Compound	Symmetry	Case	Theory	Remark	ΔEf [eV]
La2Ag3Cu2	C2/m	neutral N interstitial, 28-atom cell, from the pure elements	DFT-LDA	doubtful: it includes the strain energy of another functional's geometry	-1.80
Nb2Mo4IrAl	Pm, no. 6	neutral Nb vacancy (site 1 of 2), 32-atom cell, μi = μi(pure element)	HSE06 hybrid DFT	doubtful: it includes the strain energy of another functional's geometry	3.54
cadmium tin arsenide (CdSnAs2)	P-4m2, no. 115	neutral Sn vacancy, 32-atom cell, μi = μi(pure element)	DFT (PBEsol)	doubtful	2.73
CdSn5Se6	C2/m, no. 12	neutral Se-on-Sn antisite (site 3 of 3), 36-atom cell, μi = μi(pure element)	r2SCAN+rVV10	-	1.13
Cs2BiF6	P-3m1, no. 164	neutral F vacancy, 27-atom cell, μi = μi(pure element)	HSE06 hybrid DFT	doubtful: it includes the strain energy of another functional's geometry	0.30
Ti5TaN6	C2/m	neutral Ti vacancy (site 2 of 3), 36-atom cell, from the pure elements	PET-OMat-S (machine-learned potential)	-	2.53
Sc5Sn3	P63/mcm, no. 193	neutral H interstitial, 32-atom supercell, Sn-rich conditions	r2SCAN meta-GGA	-	-0.77
Ca2Cu3AlGe4	P-4m2	neutral Cu-on-Ge antisite (site 1 of 3), 30-atom cell, from the pure elements	HSE06 hybrid DFT	doubtful: it includes the strain energy of another functional's geometry	0.27
Cd8Se7Te	Pm	neutral Se-on-Cd antisite (site 5 of 6), 32-atom cell, from the pure elements	DFT (PBEsol)	-	2.61
KBaSb	P31m, no. 157	neutral K vacancy, 27-atom cell, μi = μi(pure element)	DFT (PBEsol)	-	1.44
HfZr4Se7Te3	P3m1, no. 156	neutral Zr vacancy (site 4 of 4), 45-atom cell, μi = μi(pure element)	rev-vdW-DF2	doubtful: it includes the strain energy of another functional's geometry	7.05
CdHgTe2	P21/c, no. 14	neutral Cd vacancy, 32-atom cell, μi = μi(pure element)	rVV10	-	2.02
Pb4CdS5	Immm, no. 71	neutral Pb self-interstitial, 30-atom cell, μi = μi(pure element)	DFT-LDA	doubtful: it includes the strain energy of another functional's geometry	1.14
Si5C	P2/m, no. 10	neutral Si self-interstitial, 24-atom supercell, Si-rich conditions	PET-OMAD-S (machine-learned potential)	-	1.47
La6PtSe3S2	P-1, no. 2	neutral C interstitial, 36-atom cell, μi = μi(pure element)	r2SCAN meta-GGA	-	1.81
Sc3InAl2N6	Pmmm, no. 47	neutral N self-interstitial, 48-atom cell, μi = μi(pure element)	PET-OMat-S (machine-learned potential)	-	2.27